DFT results

formula, space group, system, method, remark, result
indium titanium oxide (In2TiO5), Pnma, -, r2SCAN, -, vibrational free energy (50 K) 65 meV/atom; vibrational free energy (100 K) 63 meV/atom; vibrational free energy (200 K) 54 meV/atom; vibrational free energy (298 K) 37 meV/atom; vibrational free energy (600 K) -50 meV/atom; vibrational free energy (1000 K) -222 meV/atom
nickel phosphide (NiP3), Im-3, -, r2SCAN, -, phonon energy below which half of the resistivity at 77 K lies 24 meV
CaCo2Ga3, Cmcm, -, r2SCAN, -, vibrational free energy (50 K) 31 meV/atom; vibrational free energy (100 K) 28 meV/atom; vibrational free energy (200 K) 10 meV/atom; vibrational free energy (298 K) -19 meV/atom; vibrational free energy (600 K) -150 meV/atom; vibrational free energy (1000 K) -384 meV/atom
Sr3MnN3, P63/m, -, PBEsol, -, current weighted mean free path at 300 K 4.6 nm; currents spin polarisation towards the majority -35 %
lithium manganese oxide (Li3MnO4), Pmn2_1, -, r²SCAN+U and HSE06, signs depend on the cell's orientation, piezoelectric stress coefficient (e15) 0.21 C/m²; piezoelectric stress coefficient (e24) 0.20 C/m²; piezoelectric stress coefficient (e31) 0.40 C/m²; piezoelectric stress coefficient (e32) 0.36 C/m²; piezoelectric stress coefficient (e33) -0.80 C/m²
potassium sodium thallium fluoride (K2NaTlF6), Fm-3m, -, r2SCAN, has imaginary modes, most imaginary phonon frequency -91 cm-1; highest phonon frequency 516 cm-1
Y2Ti2O5S2, I4/mmm, mobile holes (h⁺), r²SCAN + SOC, "The undoped crystal's own electrons and holes change the coefficient by 10 μV/K or more up to 10¹⁸ per cm³ at 900 K, and the second set's often at heavier doping and lower temperature too. Those values hang on the gap, and on giving electrons and holes the same relaxation time. r2SCAN usually makes a gap too narrow. HSE06 gives these bands a gap of 1.91 eV", Seebeck coefficient at 900 K (doping 1e+18 per cm³) 557 μV/K; Seebeck coefficient at 900 K (doping 1e+19 per cm³) 518 μV/K; Seebeck coefficient at 900 K (doping 1e+20 per cm³) 328 μV/K; Seebeck coefficient at 900 K (doping 1e+21 per cm³) 171 μV/K
Al2Si2O7, C2/c, -, r2SCAN, -, mean on site force constant (Al) 388 N/m; mean on site force constant (Si) 753 N/m; mean on site force constant (O) 370 N/m